DFT results

[DFT (PBEsol)] Na3AuIn2 in Fd-3m, neutral In vacancy, 24-atom cell, from the pure elements: defect formation enthalpy ΔHf = 1.0 eV
[DFT-LDA] CsRbCd2Sb2 in P-3m1, Sn substituting for Sb, 1 in 8 (remark: doubtful: the moment doesn't fit the electron count, so bands are partly filled on this k-mesh): total spin magnetic moment of the cell = 0.575 μB, maximum local spin moment = 0.362 μB